DFT results

With WC, we obtain for Cd2CuZnO4 (#111) (remark: doubtful: it includes the strain energy of another functional's geometry) an energy relative to the composition-weighted average of Cd3ZnO4 and Cu3ZnO4 in their P-43m forms of 52.76 meV/atom.
Calculations on GaAl3BAs5 (#160) (biaxially strained by -0.75% in the (0001) plane) with r2SCAN+SOC yield a theoretical E_gap of 0.44 eV.